[Boltzmann transport with scattering in proportion to the density of states (r²SCAN's bands fitted to HSE06's, with spin-orbit coupling)] BaAg2GeTe4 (I222): Seebeck coefficient α (no doping, 300 K, 1/τ ∝ DOS) = 124 μV/K, n-type Seebeck coefficient S (n = 10²⁰ cm⁻³, T = 300 K, scattering rate ∝ DOS) = -81 μV/K, S (p = 10²⁰ cm⁻³, T = 300 K, τ⁻¹ ∝ DOS) = 45 μV/K
[Boltzmann transport with scattering in proportion to the density of states (r²SCAN's bands fitted to HSE06's, with spin-orbit coupling)] Ca2La3GeAs2N (Cmcm), temperature: 300, bands: hse06: Seebeck coefficient α (no doping, 300 K, 1/τ ∝ DOS) = 1 μV/K